r2SCAN run on Sn2Y in Cmcm finished: Y 4d contribution to N(E_F) in states per eV per Y atom = 0.50, Sn 5s contribution to N(E_F) in states per eV per Sn atom = 0.035, Sn 5p contribution to N(E_F) in states per eV per Sn atom = 0.28
r2SCAN run on Ba2MgPd4Ge3 in P-4m2 finished: shear modulus = 21.3 GPa, Young's modulus (Y) = 58.3 GPa, transverse contraction ratio = 0.37, crystallographic density D_x = 7.31 g/cm³, hydrostatic bulk modulus = 74.7 GPa, elastic anisotropy index Aᵁ = 1.5